| formula | symmetry | experimental value | functional | density ρ [g/cc] | energy relative to competing phases [meV atom⁻¹] | cohesive energy of the solid [eV per atom] |
|---|---|---|---|---|---|---|
| Cu2Se (copper(I) selenide) | No. 90 | Cu2Se (cubic, Fm-3m): density 6.749 g/cm³ (303 K); Cu2Se (phase not stated): cohesive energy 3.34 eV per atom (heats of formation) | r²SCAN | 6.00 | 39 | 3.56 |